When a nickel interstitial defect (Ni_i) in calcium fluoride (Fm-3m) (in the lowest form on its migration path) is calculated with HSE06 (remark: not checked against measurements), the lowest principal value of the force dipole tensor at defect charge q = 0 (positive when it dilates the crystal) is 7.0 eV, the intermediate eigenvalue of the elastic dipole tensor in charge state 0 (positive for lattice expansion) is 13.6 eV and the largest principal value of the elastic dipole tensor in charge state 0 (positive for lattice expansion) is 18.2 eV. When Si on Al's site next to Si on Al's site in theta-Al2O3 (C2/m) (in its lowest form at each charge) is calculated with DD-r2SCAN (remark: not checked against measurements), the lowest principal value of the force dipole tensor at defect charge q = 0 (positive when it dilates the crystal) is -13.9 eV, the intermediate eigenvalue of the elastic dipole tensor in charge state 0 (positive for lattice expansion) is -1.0 eV and the largest principal value of the elastic dipole tensor in charge state 0 (positive for lattice expansion) is 4.4 eV. When an oxygen–titanium defect pair (ON–TiAl) in 2H-aluminum nitride (in its lowest form at each charge) is calculated with HSE06 (remark: not checked against measurements), the minimum principal component of the elastic dipole tensor, charge state -1, Fermi level at the valence band maximum (positive for expansion) is 0.2 eV, the intermediate principal value of the force dipole tensor (elastic dipole, positive for dilation of the crystal) in the -1 charge state, EF at the valence band top is 15.1 eV and the P1 in the -1 charge state for EF = Ev (elastic dipole principal values ordered P1 ≥ P2 ≥ P3, positive for dilatation of the crystal) is 15.8 eV. When a gallium–gallium defect pair (GaGe–GaGe) in rutile germanium dioxide (in its lowest form at each charge) is calculated with DD-r2SCAN (remark: the pair may not be bound; not checked against measurements), the minimum principal component of the elastic dipole tensor, charge state -2, Fermi level at the valence band maximum (positive for expansion) is 11.2 eV, the intermediate principal value of the force dipole tensor (elastic dipole, positive for dilation of the crystal) in the -2 charge state, EF at the valence band top is 11.8 eV and the P1 in the -2 charge state for EF = Ev (elastic dipole principal values ordered P1 ≥ P2 ≥ P3, positive for dilatation of the crystal) is 13.8 eV. We ran HSE06 on an iron–lithium defect pair (FeGa–LiGa) in β-gallium oxide (in its lowest form at each charge) (remark: the supercell may bias an open shell's anisotropy; not checked against measurements) and found that its lowest principal value of the force dipole tensor at defect charge q = 0 (positive when it dilates the crystal) is -2.3 eV, its intermediate eigenvalue of the elastic dipole tensor in charge state 0 (positive for lattice expansion) is 0.6 eV and its largest principal value of the elastic dipole tensor in charge state 0 (positive for lattice expansion) is 1.9 eV. When a lutetium–niobium defect pair (LuHf–NbHf) in baddeleyite-type hafnium oxide (in its lowest form at each charge) is calculated with r²SCAN (remark: the supercell may bias an open shell's anisotropy; not checked against measurements), the minimum principal component of the elastic dipole tensor, charge state -1, Fermi level at the valence band maximum (positive for expansion) is 2.5 eV, the intermediate principal value of the force dipole tensor (elastic dipole, positive for dilation of the crystal) in the -1 charge state, EF at the valence band top is 3.8 eV and the P1 in the -1 charge state for EF = Ev (elastic dipole principal values ordered P1 ≥ P2 ≥ P3, positive for dilatation of the crystal) is 7.9 eV. We ran r²SCAN on a carbon–hydrogen defect pair (C_P–H_i) in zinc-blende indium phosphide (F-43m) (in its lowest form at each charge) and found that its lowest principal value of the force dipole tensor at defect charge q = 0 (positive when it dilates the crystal) is -4.7 eV, its intermediate eigenvalue of the elastic dipole tensor in charge state 0 (positive for lattice expansion) is -4.7 eV and its largest principal value of the elastic dipole tensor in charge state 0 (positive for lattice expansion) is -0.2 eV. We ran r²SCAN on Y on Hf's site next to a vacancy of O in HfSiO4 (I41/amd) (in its lowest form at each charge) (remark: not checked against measurements) and found that its minimum principal component of the elastic dipole tensor, charge state +1, Fermi level at the valence band maximum (positive for expansion) is 6.2 eV, its intermediate principal value of the force dipole tensor (elastic dipole, positive for dilation of the crystal) in the +1 charge state, EF at the valence band top is 10.6 eV and its P1 in the +1 charge state for EF = Ev (elastic dipole principal values ordered P1 ≥ P2 ≥ P3, positive for dilatation of the crystal) is 19.1 eV. We ran r²SCAN on a beryllium–vacancy defect pair (BeGa–VN) in wurtzite gallium nitride (P63mc) (in its lowest form at each charge) (remark: not checked against measurements) and found that its lowest principal value of the force dipole tensor at defect charge q = 0 (positive when it dilates the crystal) is -14.2 eV, its intermediate eigenvalue of the elastic dipole tensor in charge state 0 (positive for lattice expansion) is -14.2 eV and its largest principal value of the elastic dipole tensor in charge state 0 (positive for lattice expansion) is -2.2 eV. When a hafnium–oxygen defect pair (Hf_In–O_i) in bixbyite indium oxide (in its lowest form at each charge) is calculated with DD-r2SCAN (remark: not checked against measurements), the minimum principal component of the elastic dipole tensor, charge state +1, Fermi level at the valence band maximum (positive for expansion) is 5.2 eV, the intermediate principal value of the force dipole tensor (elastic dipole, positive for dilation of the crystal) in the +1 charge state, EF at the valence band top is 6.7 eV and the P1 in the +1 charge state for EF = Ev (elastic dipole principal values ordered P1 ≥ P2 ≥ P3, positive for dilatation of the crystal) is 10.9 eV. We ran DD-r2SCAN on Ga on Si's site next to Si on C's site in 4H-SiC (P63mc) (in its lowest form at each charge) (remark: the pair may not be bound; not checked against measurements) and found that its minimum principal component of the elastic dipole tensor, charge state -1, Fermi level at the valence band maximum (positive for expansion) is 25.4 eV, its intermediate principal value of the force dipole tensor (elastic dipole, positive for dilation of the crystal) in the -1 charge state, EF at the valence band top is 27.8 eV and its P1 in the -1 charge state for EF = Ev (elastic dipole principal values ordered P1 ≥ P2 ≥ P3, positive for dilatation of the crystal) is 32.2 eV. When an aluminum–tellurium defect pair (AlSi–TeSi) in diamond cubic silicon (in its lowest form at each charge) is calculated with DD-r2SCAN, the lowest principal value of the force dipole tensor at defect charge q = 0 (positive when it dilates the crystal) is 6.2 eV, the intermediate eigenvalue of the elastic dipole tensor in charge state 0 (positive for lattice expansion) is 11.9 eV and the largest principal value of the elastic dipole tensor in charge state 0 (positive for lattice expansion) is 11.9 eV. When a beryllium divacancy (VBe–VBe) in wurtzite beryllium oxide (P63mc) (in its lowest form at each charge) is calculated with DD-r2SCAN (remark: the spin is unsure; not checked against measurements), the minimum principal component of the elastic dipole tensor, charge state -1, Fermi level at the valence band maximum (positive for expansion) is 3.2 eV, the intermediate principal value of the force dipole tensor (elastic dipole, positive for dilation of the crystal) in the -1 charge state, EF at the valence band top is 10.2 eV and the P1 in the -1 charge state for EF = Ev (elastic dipole principal values ordered P1 ≥ P2 ≥ P3, positive for dilatation of the crystal) is 11.1 eV. We ran HSE06 on Mg on Hf's site next to Sc on Hf's site in HfZrO4 (Pc) (an ordered alloy, in its lowest form at each charge) (remark: the pair may not be bound; not checked against measurements) and found that its minimum principal component of the elastic dipole tensor, charge state -3, Fermi level at the valence band maximum (positive for expansion) is -0.3 eV, its intermediate principal value of the force dipole tensor (elastic dipole, positive for dilation of the crystal) in the -3 charge state, EF at the valence band top is 9.0 eV and its P1 in the -3 charge state for EF = Ev (elastic dipole principal values ordered P1 ≥ P2 ≥ P3, positive for dilatation of the crystal) is 10.1 eV. We ran r²SCAN on a beryllium–vacancy defect pair (BeGa–VAs) in CuAu-I ordered In0.5Ga0.5As (an ordered alloy, in its lowest form at each charge) (remark: not checked against measurements) and found that its minimum principal component of the elastic dipole tensor, charge state +2, Fermi level at the valence band maximum (positive for expansion) is 1.3 eV, its intermediate principal value of the force dipole tensor (elastic dipole, positive for dilation of the crystal) in the +2 charge state, EF at the valence band top is 2.7 eV and its P1 in the +2 charge state for EF = Ev (elastic dipole principal values ordered P1 ≥ P2 ≥ P3, positive for dilatation of the crystal) is 10.8 eV. When a beryllium–silicon defect pair (BeC–SiC) in cubic diamond (carbon) (in its lowest form at each charge) is calculated with HSE06, the lowest principal value of the force dipole tensor at defect charge q = 0 (positive when it dilates the crystal) is -0.1 eV, the intermediate eigenvalue of the elastic dipole tensor in charge state 0 (positive for lattice expansion) is 37.7 eV and the largest principal value of the elastic dipole tensor in charge state 0 (positive for lattice expansion) is 37.7 eV.